Crystal & Symmetry & Method & Energy of formation [eV/atom] \\
\hline
Al3BN2P2 & P3m1 & vdW-DF2 & -0.82 \\
Ti2N2Se & P-3m1 & MACE-MPA-0 (machine-learned potential) & -1.33 \\